Simulation summary

Cd4HgZnTe6 in P3m1 by B3LYP (remark: doubtful: differences from other cells or methods may come from unequal k-meshes, smearings or other settings) → calculated E_g 1.51 eV
PdNiPtSi2 in Pmc21 by HSE12s+SOC → calculated E_g 0.00 eV
Sn2GeS6 in R-3, at a pressure of 1 GPa by HSE → calculated E_g 2.00 eV
MgB2GeO6 in R-3 by evGW0@r2SCAN → calculated E_g 7.97 eV
Zr2RuGe2 in P4/mbm, +1% uniaxial strain along [110], other dimensions held by HSEsol → calculated E_g 0.00 eV
Ba2HgAs2 in Cmc21, (001) plane strained biaxially by -1.6% by M08-SO → calculated E_g 1.77 eV
BaCoC2O6 in R-3m, spins antiparallel between neighbouring (10-10) planes by r2SCAN+rVV10 (remark: doubtful: the cells may be in different spin or electronic states, so their differences needn't come from the stated change) → calculated E_g 1.60 eV
RhTeBr in R3m by r2SCAN+rVV10 → calculated E_g 1.03 eV
BaCa3Rh6Cu2 in R3m, -3.6% uniaxial strain along [0001], other dimensions held by HSE12s → calculated E_g 0.00 eV
Ta2V3Rh in R-3m by GGA-PBEsol → calculated E_g 0.00 eV
CaPbSn2O6 in Pmm2, at 12 GPa by HSE06@PBE → calculated E_g 3.99 eV
Ba4TiRu3O12 in R-3m by r2SCAN+SOC → calculated E_g 0.00 eV